First-principles data

Calculations on a Cd-for-Sn substitution (CdSn) in tetragonal rutile SnO₂ (charge 0, spin 1, about D2h symmetry, nucleus: Cd with 6 O at 2.12 to 2.15 Å, part of the defect, 2.15 Å from the atom with the most spin) with PBEsol on HSE06 geometries yield a net spin on the atom (in its Voronoi cell) of 0.242 electrons. Calculations on a C atom (in C8H20N2OTa; bonded to 2 H, N and C; one of 2 alike) of the adsorbed product of the step O-Ta(NtBu)(NEt2)2* + H2O → O-Ta(NtBu)(NEt2)(OH)* + HNEt2 (earlier: Ta(NtBu)(NEt2)3 binds at O-H and loses NEt2 as HNEt2) on hydroxylated hexagonal La₂O₃(0001) with a surface OH concentration of 10.0 × 10¹⁴ cm⁻² (surface coverage 0.83 nm⁻²) with r2SCAN+rVV10 (remark: one of several forms of this termination; the surface is metastable, as it has a lower form; the product may have lower forms) yield a shortest bond length C-H of 1.09 Å, a longest bond length C-H of 1.10 Å, a bond length C-N of 1.46 Å, a bond length C-C of 1.53 Å and a height above the adsorbate-free surface's top heavy atom of 3.6 Å. Calculations on an ordered monolayer of the phosphonic acid C12H24F3O3P (R-PO(OH)2 → RPO3H* + ½ H2, R = 12,12,12-trifluorododecyl) on bare (111)-oriented iridium surface (coverage 3.14 molecules nm⁻², 1 per surface cell) with rev-vdW-DF2 (remark: not checked against measurements; a thicker slab probably binds a little more strongly) yield a reaction energy per molecule (from the uncoated surface and the gas, negative if favourable) of -2.25 eV and a reaction energy per area (from the uncoated surface and the gas, negative if favourable) of -7.1 eV/nm². Calculations on an excess In atom in non-crystalline Ru₅₀Ti₅₀ (initially placed in the largest voids and relaxed, averaged over sites) with r²SCAN (remark: a learned potential made the glass) yield a Bader charge of In (at the easiest hop's saddle) of -0.20 e, a Bader volume of In (at the easiest hop's saddle) of 19.2 Å³, a magnetic moment of In (at the easiest hop's saddle) of 0 μB and a distance from In to its nearest atom (at the easiest hop's saddle) of 2.60 Å. With transition-state theory on rev-vdW-DF2 on r2SCAN+rVV10 geometries, we obtain for one CO2 molecule in GeSe₂ in non-crystalline form (remark: not checked against measurements; a learned potential made the glass; uncertain by an order of magnitude or more; a real film may be far more permeable; in some cells counted from a lower form of the glass, or the top is approximate, as no saddle converged) a log10 of the permeability in mol/(m s Pa) (dilute gas, 200 °C, median over 5 cells) of -20.3 and a log10 of the permeability in mol/(m s Pa) (dilute gas, 400 °C, median over 5 cells) of -18.7. Calculations on *SiHN(C(CH₃)(NCH₃))(CH₃) → *Me-amd + *SiH on CoSi₂(110) (Co/Si-term.) (Me-amd: N,N'-dimethylacetamidinate) with harmonic transition-state theory on rev-vdW-DF2 (remark: this method missed its lab check on barriers; the barrier may be too low, as DFT didn't follow the whole path; an earlier saddle may be higher) yield a log10 of the forward rate constant in s⁻¹ (200 °C) of 9.9, a log10 of the forward rate constant in s⁻¹ (300 °C) of 10.5, a log10 of the forward rate constant in s⁻¹ (400 °C) of 10.9 and a log10 of the backward rate constant in s⁻¹ (300 °C, per site at unit coverages) of 4.4. With r²SCAN, we obtain for a Si dangling bond (backed by three C) near the interface of SiO2 on the polar faces of 4H-SiC (0.8 Å into the 4H-SiC from interface 1, the Si face, (0001), of 4H-SiC against SiO2, total charge 0, reaction: among the atoms of Si-H + H2S, a step that breaks Si-H and S-H and forms Si-H, Si-S and O-H) (remark: one path at one site in one model; a more direct path may be much lower; not checked against measurements) a forward barrier of 1.42 eV and a reverse barrier of 0.44 eV. With HSE06, we obtain for Nb on W's site beside F on S's site in free-standing monolayer 2H-WS₂ (remark: such sites, shapes and spins missed their lab check) a distance from the Nb atom to its nearest neighbour, F (charge 0) of 2.24 Å, a Bader charge of the Nb atom (charge 0) of 1.72 e, a distance from the F atom to its nearest neighbour, W (charge 0) of 2.19 Å, a Bader charge of the F atom (charge 0) of -0.74 e, a net spin moment (charge -1) of 1 μB and a distance from the Nb atom to its nearest neighbour, F (charge -1) of 2.17 Å. Calculations on the band of the O-H stretch of weakly hydrogen-bonded OH bonded to Si (the lower in wavenumber of 2 such; one mode per cell) at the reacting site before the step Ga-O-H* + HfCl4 → Ga-O-HfCl3* + HCl (earlier: GaMe3 binds at O-H and loses Me as CH4, then H2O replaces the grafted group's Me with OH, releasing CH4 (twice)) on α-cristobalite SiO2(101) with 4.9 single silanols per nm² (1.6 nm² cell) with rev-vdW-DF2 yield a mean length of the stretching bonds of 0.980 Å. With r2SCAN molecular dynamics, we obtain for the recoil ejection of CuCl from the surface of Cu(100), with half a layer of Cl in fourfold hollows (c(2×2)) (kick along the outward normal to the group CuCl as a whole with ligands that it shared with its neighbours, which has 8 Cu-Cu, 1 Cu-Cl and 3 Cl-Cu bonds to the surface and whose Cu lies 1.66 Å below the highest atom, 1.01 nm² cell at 0 K, one trajectory after a recoil of 6.222 eV) a force pulling the CuCl back (at 134.57 fs) of 0.93 eV/Å, a force pulling the CuCl back (at 162.53 fs) of 0.92 eV/Å, a force pulling the CuCl back (at 194.78 fs) of 1.24 eV/Å, a force pulling the CuCl back (at 236.71 fs) of 0.74 eV/Å and a force pulling the CuCl back (at 294.49 fs) of 0.22 eV/Å. With r2SCAN+rVV10, we obtain for the reaction Al-N-H* + SiH2Cl2 → Al-N-SiH2Cl* + HCl (next cycle's ligand exchange; following N-H* + AlMe3 → N-AlMe2* + CH4 and then N-AlMe2* + NH3 → N-AlMe(NH2)* + CH4 and then N-AlMe(NH2)* + NH3 → N-Al(NH2)2* + CH4; the grafted Al is bonded to one N and two NH2 of the surface) on β-Si3N4(0001) with 6.0 NH2 and 6.0 NH per nm² (1.50 nm² cell) (remark: so low a frequency is only rough) a lower bound on the transition state's imaginary frequency of 19 cm-1. Calculations on SiH₄* → SiH₃* + H* on Cl-precovered, Si-terminated tetragonal MoSi₂(112) (8.1 Cl/nm²) (simulation cell of 1.24 nm² in the surface plane) with RPBE//rev-vdW-DF2 (remark: the surface itself rearranges; the layer has a lower arrangement that the search missed; the layer rearranges into a higher form than its reference, and a lower one may exist; may include a further rebuilding of the surface; a lower path, on which other bonds change too, may exist; the reactant is unbound in this method, so this means little) yield an activation barrier from the adsorbed reactant of 1.86 eV. Calculations on the reaction Cl* + H* → HCl(g) (recombinative desorption) at facing atoms of two dimer rows (Ge-Cl and Sn-H) on 2×1-reconstructed Ge(001), otherwise H-terminated (2.56 nm² slab cell) with rev-vdW-DF2//r2SCAN+rVV10 (remark: r2SCAN+rVV10 missed its lab check on barriers) yield an activation barrier of 1.71 eV, a reverse barrier (from the adsorbed products) of 0.03 eV and an overall barrier (largest rise from any state to a later one, desorption included) of 1.88 eV. With RPBE//rev-vdW-DF2, we obtain for MoBr₄* dissociation to MoBr₃* + Br* on CO/Mo(110) with 10.7 CO species/nm² (simulation cell of 1.12 nm² in the surface plane) (remark: any barrier to entering the layer is left out) an energy of the transition state relative to the gas-phase reactant of 1.08 eV. Calculations on a defect pair of a Si-for-Al substitution and a Sc-for-Al substitution (SiAl–ScAl) in wurtzite AlN (P6₃mc, no. 186) (charge +1, C1 symmetry, atom: the defect's Si, with 4 N as neighbours) with PBEsol at r2SCAN's lattice yield a single-atom (Einstein) wavenumber (stiffest axis, with all other atoms held) of 563 cm-1. Calculations on a C-for-Pb substitution (CPb) in rock-salt PbSe (Fm-3m, no. 225) with r2SCAN+rVV10 yield a unpaired electrons (charge +2) of 0.0. Calculations on the product complex of the gas-phase ligand exchange Co(Me-amd)2 + AlH3 → CoH(Me-amd) + AlH2(Me-amd) (quartet; Me-amd: N,N'-dimethylacetamidinate) with PBE0-D3(BJ)//ωB97X-D3(BJ) (remark: not checked against measurements) yield an enthalpy at 298 K relative to the separated reactants of -257.1 kJ/mol. With TASK, we obtain for interstitial O near the interface of Al2O3 on As-terminated In0.5Ga0.5As(001) (0.4 Å into the In0.5Ga0.5As from interface 1, the upper As-terminated (001) face of In0.5Ga0.5As against Al2O3, bonded to 3 Al at charge 0, bonded to 3 Al at charge -2) (remark: one site in one model; the defect moves or rebonds away from this site; its depth differs with its charge; the same calculation in HSE06 missed its lab check) a transition level above valence band of In0.5Ga0.5As (-1/-2) of 0.46 eV. With r2SCAN + T-matrix and Boltzmann transport, we obtain for a C-for-O substitution (CO) in corundum (Al₂O₃) (charge q = 0, 2S = 2, direction-averaged) (remark: this method missed its lab check; leaves out scattering by the defect's spin or reorientation) a lattice thermal conductivity at 300 K (1e17 defects/cm³) of 39.5 W/(m K), a lattice thermal conductivity at 300 K (1e18 defects/cm³) of 39.5 W/(m K), a lattice thermal conductivity at 300 K (1e19 defects/cm³) of 39.2 W/(m K), a lattice thermal conductivity at 300 K (1e20 defects/cm³) of 37.0 W/(m K) and a lattice thermal conductivity at 300 K (1e21 defects/cm³) of 27.6 W/(m K). Calculations on a defect pair of a Si-for-Ga substitution and a Mn-for-Ga substitution (SiGa–MnGa) in wurtzite GaN (P6₃mc, no. 186) (charge +1, spin 2, about Cs symmetry, nucleus: Mn with 4 N at 1.94 to 2.09 Å, part of the defect and with the most spin) with r2SCAN on HSE06 geometries (remark: not checked against measurements) yield a quadrupole coupling eQVzz/h of ⁵⁵Mn of 42.9 MHz. Calculations on a Be-for-Si substitution (BeSi) in 3C-SiC (net spin moment: 2 μB for charge 0, 1 μB for charge -1) with HISS (remark: the spin is unsure; the carrier changes its orbital on the way; from an extrapolated curve; such barriers missed their lab check, and real ones can be far lower) yield a classical capture barrier from the configuration-coordinate curves (electron capture at charge 0) of 0.44 eV and a classical capture barrier from the configuration-coordinate curves (hole capture at charge -1) of 0.02 eV. Calculations on an O atom (neighbours Ga at 1.88 Å (which has 3 O), Zn at 1.92 Å (4 O), In at 2.09 Å (5 O); 2.92 Å from the defect) at an O vacancy (charge 0; the missing O was bonded to 3 Ga and 1 Zn; nearest metals Ga at 1.4 Å, Ga at 1.8 Å, Ga at 2.4 Å, Zn at 2.5 Å and Ga at 3.7 Å) in amorphous multicomponent oxide with In, Ga and Zn cations in a mole ratio of 1:4:1 with r²SCAN (remark: such values missed their lab check; a learned potential made the glass) yield a quadrupole coupling C_Q of ¹⁷O of 5.26 MHz and a field-gradient asymmetry η of 0.49. Calculations on gaseous In(EtCp)Me (name: (ethylcyclopentadienyl)(methyl)indium) with binary-encounter-Bethe (BEB) theory on G0W0 levels//ωB97X-D3(BJ) (remark: this method missed its lab check) yield a peak total electron-impact ionization cross section of 26.8 Å². Calculations on an unsupported 6-cation-layer ZrO₂ (101) slab cleaved from the tetragonal P42/nmc phase (a × b × c = 3.6 × 3.6 × 5.2 Å for indexing, unterminated, 1 Ce_Zr in a 45 Å² surface cell, dopants in the central cation layers) with r2SCAN+rVV10 (remark: not checked against measurements; the k-mesh can miss a band edge) yield an ionisation energy (mean of both faces) of 7.14 eV, an electron affinity (mean of both faces) of 5.00 eV and a theoretical band gap (counting any surface states) of 2.14 eV.